With r²SCAN, we obtain for Lu substituting for In in delafossite AgInO2 in R-3m (1 in 7) a unit cell dimension a of 3.301 Å, a cell length c of 18.93 Å, a mean dopant–neighbour distance over the 6 closest atoms of 2.220 Å and a volume change per atom of 0.927 %.